Calculated properties

When a bilayer of α-In2Se3-type Al2Te3 (fourfold side down) with its upper layer shifted 5/12 of the cell's long diagonal from AbBcA AbBcA stacking (sites lettered from the bottom, anions in capitals, AbBcA BcCaB is at 1/3) is calculated with r²SCAN+rVV10 (remark: not checked against measurements; rough, as the gap is nearly or fully closed), the E − E(AbBcA BcCaB) is 10.23 meV per unit cell, the interlayer separation measured between the facing planes of atoms is 3.613 Å and the Δφ (electrostatic potential in vacuum, above minus below) is -2527.9 mV.